| Crystal | Symmetry | Case | Functional | Remark | E_sol (no ZPE) [eV] | Solution energy E_sol including zero-point energy [eV] |
|---|---|---|---|---|---|---|
| CoSi (cobalt silicide) | P213, no. 198 | interstitial P, preferred site: substitutional P_Si with a Si_Co antisite and an off-lattice Co, nearest neighbours of P: 6 Co, 2 Si, P supplied by PH3, H2 as by-product | r2SCAN meta-GGA | not checked against measurements | 5.92 | 5.76 |